According to HSEsol, GaGeO3 (P-31m) has a V/N of 12.2 Å³/atom.

According to HSE06, monoclinic Ag8Au(BC4N4)7(CN)4 (Cm) has a calculated bandgap energy of 4.23 eV.

At the r2SCAN level, rhombohedral V7Zn (R-3m) (remark: the magnetic order is undecided) shows a largest atomic magnetic moment of 0.55 μ_B, a spontaneous magnetization of 0.05 T and an absolute value of the spin polarization at EF of 1 %.

According to r2SCAN, orthorhombic Ti2NbSn (Cmcm) has a magnetic moment per atom of 0.00 Bohr magnetons per atom.

According to r2SCAN, LaAu3Zn2 (Cmcm) has a magnetic moment per atom of 0.00 Bohr magnetons per atom.

At the r2SCAN level, rhombohedral Ti6Al7 (R-3m) shows a ΔEf of -0.41 eV/atom.

At the r2SCAN+rVV10 level, a (010) slab of monoclinic HgZn2Te3 (Cc) shows an electron affinity χ from a semilocal functional of 4.13 eV and a semilocal IP of 5.21 eV.

At the r2SCAN+rVV10 for the defects, against the other code's G0W0 band edges level, monoclinic vanadyl arsenate (VO(AsO4)) (P2_1/c) shows a p-type doping limit above the G0W0 VBM of 2.00 eV and a depth of the n-type pinning level below the G₀W₀ quasiparticle CBM of -0.49 eV.

At the r2SCAN+rVV10 level, a (102) slab of tetragonal MgHgCd2Se4 (I-42m) shows an ionization potential of 6.00 eV.

According to r2SCAN+U ΔSCF, scaled to measurement, tetragonal Ba4H6O (P4_2/nmc) has an est. first 4f-to-5d transition energy of Ce(III) in absorption of 2.51 eV.

According to r2SCAN, of the electrons alone, at long wavelengths, rhombohedral Y3ScO6 (R-3) has a birefringence Δn of 0.020 and a refractive index n of 1.964.

According to r2SCAN+U, triclinic Sr16BiSc7W8O48 (P-1) has a crystal density of 6.56 g/cm³ and an E_compound − E_competing phases of 32 meV per atom.